DFT results

When an O atom (bonded to 2 Ga; to 1 In and 2 Ga without the defect; 2.48 Å from the defect) at an O vacancy (charge +2; the missing O was bonded to 1 In and 1 Ga; nearest metals In at 2.4 Å, Ga at 2.5 Å, In at 3.0 Å, Ga at 3.3 Å and Zn at 3.3 Å) in amorphous InGaZnO4 of low density (4.75 g/cm³) is calculated with LAK on r2SCAN geometries (remark: such values missed their lab check; a learned potential made the glass; includes a lasting rearrangement of the glass), the ¹⁷O C_Q is -5.37 MHz.
When an O atom (bonded to 2 Ga and 1 Zn at 1.81 to 2.05 Å) in amorphous In-Ga-Zn oxide (In:Ga:Zn = 1:3:2) (defect-free, quenched sample 2) is calculated with LAK on r2SCAN geometries (remark: such values missed their lab check; a learned potential made the glass; the sign means little, as η is near 1), the ¹⁷O C_Q is 4.08 MHz.